DFT results

formula & symmetry & theory & remark & result \\
\hline
Rh$_{3}$Al$_{5}$ & P$\bar{6}$m2 & r2SCAN & doubtful & density of states within about 0.2 eV of the Fermi level 0.495 states/eV per atom \\
Fe5Pt & Cmmm & HSE06 & - & density of states within about 0.2 eV of the Fermi level 0.330 states/eV per atom; spin polarisation near the Fermi level -36.25 %; largest spin moment on one atom 3.248 μB \\